Calculated properties

| compound | case | method | remark | activation energy [eV] | barrier for the back reaction out of an intermediate [eV] | overall kinetic barrier for reaction and desorption (largest cumulative climb between any state and a later one) [eV] |
|---|---|---|---|---|---|---|
| otherwise bare Ge(001)-(2×1) | reaction Cl* + H* → HCl(g) (recombinative desorption) at the two atoms of one dimer (Ge-Cl and Si-H), slab model with a 2.56 nm² lateral cell | HSE06-D3(BJ)//r²SCAN+rVV10 | r2SCAN+rVV10 missed its lab check on barriers; the saddle may be that of another motion | 2.03 | 1.24 | 2.23 |